## freestanding HfO₂ membrane with (101) faces and 6 cation layers, derived from the tetragonal P42/nmc polymorph, indexed to lattice parameters 3.6, 3.6 and 5.2 Å, clean slab, each 45 Å² surface cell containing 1 O vacancy and 2 Lu on outermost-layer Hf sites
r²SCAN on r²SCAN+rVV10 geometries results
remark: not checked against measurements; the doped film is only metastable
solution energy (taking up bixbyite Lu2O3 and giving off monoclinic HfO2): -0.533 eV per Lu
vacuum-level offset of the doped film minus that of the undoped film (dopant-side face relative to the opposite face): 0.08 eV